{"compound": "Ta4W3", "space_group": "P6/mmm", "method": "MS1", "V/N [Å^3/atom]": 17}
{"compound": "YCrSi", "space_group": "P4/nmm", "method": "r2SCAN meta-GGA", "remark": "not the ground state; doubtful", "V/N [Å^3/atom]": 18}
{"compound": "Ta2W4Ti", "space_group": "R-3m", "method": "EAM (force field)", "V/N [Å^3/atom]": 17}
{"compound": "HfNbSiN", "space_group": "R3m", "method": "HSE06 hybrid DFT", "V/N [Å^3/atom]": 14}
{"compound": "Hf2SnSe6", "space_group": "P-3m1", "system": "+1% biaxial strain in the (0001) plane", "method": "rVV10", "V/N [Å^3/atom]": 27}
{"compound": "Mg2SeTe", "space_group": "I-42d", "system": "-1.2% biaxial strain in the (001) plane", "method": "r2SCAN meta-GGA", "V/N [Å^3/atom]": 30}
{"compound": "Bi2OS2", "space_group": "P4/nmm", "method": "PET-OMat-S+D3(BJ) (machine-learned potential)", "V/N [Å^3/atom]": 22}
{"compound": "LaAgSe2", "space_group": "P2/m", "method": "PET-OMat-S (machine-learned potential)", "V/N [Å^3/atom]": 29}